Simulation summary

Calculations on ordered Mg0.2Cd0.8S (space group I-4) with PBEsol yield a B_0 of 61 GPa. With HSEsol, we obtain for Ca2Rh (space group Fm-3m) a calculated bandgap energy of 0.00 eV. Calculations on a neutral Ge-on-Sn antisite (next to 1 Ge, 2 Si and 1 Sn) in Sn5SiGe6 (space group P1) (24-atom cell, from the pure elements) with HSE06 (remark: doubtful: it includes the strain energy of another functional's geometry) yield a defect formation enthalpy ΔH_f of -0.01 eV. With PBEsol, we obtain for the (100) ordered PbS0.5Se0.5 surface (space group Pmn2_1) (6.4 Å film) an E_vac − E_VBM of 4.51 eV. With r2SCAN, we obtain for Cu8Te3SeS4 (space group P1) a mean atomic volume of 20.1 Å^3/atom. Calculations on a neutral La-on-Zr antisite in La2ZrTiO7 (space group Imma) (44-atom cell) with r2SCAN yield a net μ_spin per cell of 1 μB and a largest local magnetic moment (spin contribution) of 0.205 μB. With r2SCAN+D3(BJ), we obtain for the point defect Sn_{Mg} in MgYZn4 (space group P6/mmm) (1 in 6) an average DOS within approximately ±0.4 eV of the Fermi level of 0.409 states/eV per atom. Calculations on the point defect Au_{Sc}^0 in Mg3Sc2Au2Zn (space group P-4m2) (32-atom cell) with r2SCAN yield an average nearest-neighbor outward relaxation at the defect site of -0.010 Å and a maximum host-atom displacement of 0.630 Å. Calculations on the (11-20) surface of W2Al (space group P-3m1) (13.3 Å film) with HSE06 yield an average DOS within approximately ±0.2 eV of the Fermi level of 0.470 states/eV per atom. Calculations on a 2D sheet of ThOPo (space group P4/nmm) (1 layer) with rVV10 yield an E_vac − E_VBM of 5.23 eV. Calculations on the point defect V_{O}^0 in La3ZnO (space group Imma) (30-atom cell, from the pure elements) with r2SCAN+rVV10 yield a defect formation enthalpy ΔH_f of 7.09 eV. Calculations on Ba2Pt4AsP (space group F222) with OFR2 yield an average DOS within approximately ±0.4 eV of the Fermi level of 0.377 states/eV per atom and a BaPt2P–BaPt2As mixing energy (I41/amd endmembers as reference) of -7.792 meV atom⁻¹. With HSE06, we obtain for the (11-20) Ba2AuCuAs2 surface (space group P-6m2) (11.0 Å film) (remark: doubtful: it includes the strain energy of another functional's geometry) a surface formation energy of 0.67 J/m². With HSE06+D3(BJ), we obtain for a 2D sheet of TaMo3S4Se4 (space group Pm) (2 layers) a calculated bandgap energy of 0.00 eV. With r2SCAN, we obtain for a (100) film of WPd3 (about 9 Å thick ({0001} on the underlying hexagonal axes), with Au for the outermost Pd) a calculated bandgap energy of 0.00 eV. With PET-OMat-S (machine-learned potential), we obtain for the point defect Br_{Se} in Y5NiSe4 (space group I4/m) (1 in 12) a substitutional energy of 1.17 eV. With LDA+U, we obtain for the (100) TmFe2Si2 surface (space group I4/mmm) (3.9 Å film) a surface formation energy of 2.28 J/m². With mBJ, we obtain for La3ScAl4O12 (space group Im-3m) a conduction-band effective mass of 1.83 mₑ. Calculations on the (110) ordered Hg0.5Zn0.5Te surface (space group I-42d) (11.1 Å film) with r2SCAN yield an EA of 3.94 eV. With PBEsol, we obtain for Ca3NiIn3Ge2 (space group P-62m) (remark: without LO-TO splitting) a highest optical phonon frequency at Γ of 208 cm-1. With HSE06, we obtain for the point defect Cr_{Cd} in B1 CdS (1 in 27) a net μ_spin per cell of 4 μB and a largest local magnetic moment (spin contribution) of 3.177 μB. With N12, we obtain for Mn2CoIn (space group F-43m) (remark: doubtful) an average DOS within approximately ±0.4 eV of the Fermi level of 0.923 states/eV per atom, a spin polarization P close to the Fermi level of 16.42 % and a largest local magnetic moment (spin contribution) of 3.247 μB. Calculations on the point defect Te_{S} (site 7 of 8) in HfNbSn2S8 (space group P3m1) (1 in 24) with HSE06+D3(BJ) (remark: doubtful: the cells may differ in a second way, such as a distortion that only some of them made, so their differences needn't come from the stated change) yield an average DOS within approximately ±0.4 eV of the Fermi level of 0.159 states/eV per atom. With PET-OMAD-S+D3(BJ) (machine-learned potential), we obtain for ZnPSeS2 (space group C2/m) a mean atomic volume of 19.1 Å^3/atom.